DFT (LDA) gives Cu3AsS4 in P-43m (uniaxial [110] strain of +1%) a theoretical bandgap of 0.00 eV. In the lab, unstrained Cu3AsS4 (phase not stated) shows a band gap of 1.24 eV (298 K). DFT-r2SCAN gives ordered Na0.4K0.6Br in C2/m (fixed Na2Tl3Br5 cell) a theoretical bandgap of 4.83 eV. PBEsol+D3(BJ) gives CsRbSe in P4/nmm a theoretical bandgap of 1.69 eV. HSE06+D3(BJ) predicts that PdPtSe4 in C2/m (under biaxial strain of +1.5% in the (100) plane) has a theoretical bandgap of 0.00 eV.